Simulation summary

* a free-standing (-101) film of 8 cation layers cut from monoclinic (P21/c) Hf0.5Zr0.5O2, Hf and Zr in alternate planes, with 3 NH3 taken up on each face per 35 Å² cell: PBEsol on r2SCAN+rVV10 geometries (remark: not checked against measurements; some molecules are loosely bound and turn easily; sensitive to the arrangement of H) magnitude of the vacuum-level offset between the two faces 0.00 eV
* unsupported 2-cation-layer ZrO2 (110) slab cleaved from the tetragonal P42/nmc phase, planes indexed using lattice constants 3.6, 3.6, 5.2 Å, after adsorption of 2 H2O on each face of the 26 Å² cell: r2SCAN+rVV10 (remark: not checked against measurements; sensitive to the arrangement of H) magnitude of the vacuum-level offset between the two faces 0.01 eV
* free-standing (011) slab of monoclinic (P21/c) HfO2 with 8 cation layers, double-sided NH3 adsorption, 1 per side per 37 Å² cell: r2SCAN on r2SCAN+rVV10 geometries (remark: not checked against measurements; sensitive to the arrangement of H) magnitude of the vacuum-level offset between the two faces 0.01 eV
* a free-standing (100) film of 8 cation layers cut from anatase (I41/amd) TiO2, 2×1 cell, with 4 HCl taken up on each face per 72 Å² cell: r2SCAN on r2SCAN+rVV10 geometries (remark: not checked against measurements; sensitive to the arrangement of H) magnitude of the vacuum-level offset between the two faces 0.01 eV